Calculated properties

| formula | symmetry | case | method | remark | result |
|---|---|---|---|---|---|
| hexagonal La1 P1 Pt1 | P-6m2 | - | rev-vdW-DF2 | - | DOS within ~0.2 eV of E_F 0.394 states/eV per atom; average Fermi velocity 3.293 10⁵ m/s |
| trigonal Ga2 In2 N1 Sb3 | P3m1 | - | LAK | doubtful: it includes the strain energy of another functional's geometry | heat of formation -0.01 eV atom⁻¹ |
| La6As2SbP3 | C2/m | - | hybrid DFT (HSE06) | - | mean atomic volume 29.4 Å^3/atom |
| triclinic B2 Ba1 Se5 Sr1 | P1 | fixed BaSrB2S5 cell | DFT-PBEsol | without LO-TO splitting | top zone-centre optical mode 813 cm-1 |